* MoS2 (space group P6_3/mmc, #194), 2H polytype, in tension along [10-10], other stresses relaxed: r2SCAN+rVV10 transverse strain ε⊥ orthogonal to [-12-10] and the load under an applied tensile strain of 30% -4.1 %
* HfO2 (space group Pca2_1, #29), vacancy-Ti pair (Vac_{O}–Ti_{Hf}), charge -2, spin 1, on the O site with 4 Hf at a mean 2.18 Å, about C1 symmetry, nucleus: O with 3 Hf at 2.02 to 2.15 Å, 3.5 Å from the atom with the most spin: r2SCAN on HSE06 geometries (remark: the electron may be partly the host's own) ¹⁷O quadrupole coupling constant 1.54 MHz, local spin population from Voronoi analysis 0.024 electrons
* an O vacancy near the interface of SiO2 on Si0.75Ge0.25(001) strained to Si, 0.4 Å into the amorphous SiO2 from interface 1, at a site bonded to 2 Si, Fermi level at the VBM of Si0.75Ge0.25, against O2 molecules: HSE (remark: one site in one model; not checked against measurements) formation energy, charge state +2 7.62 eV, formation energy, charge state +1 7.59 eV, formation energy, charge state 0 4.83 eV
* paraguanajuatite (Bi2Se3), Co atom occupying a Bi lattice site (Co_{Bi}): HSE (remark: a further charge may be stable; this method missed its lab check) highest stable charge q 0.00 e, lowest stable net charge -1 e